{"compound": "CaAg2NpCl8 (calcium silver neptunium chloride)", "space_group": "P2/m, #10", "method": "r2SCAN+rVV10", "mean Bader basin volume V_Bader of Ag [Å^3]": 19.4, "mean Bader basin volume V_Bader of Ca [Å^3]": 13.3, "mean Bader basin volume V_Bader of Np [Å^3]": 18.5, "mean Bader basin volume V_Bader of Cl [Å^3]": 30.7}
{"compound": "ZnTiSiO5", "space_group": "Cc, #9", "method": "r2SCAN meta-GGA", "effective mass of electrons [m0]": 2.70}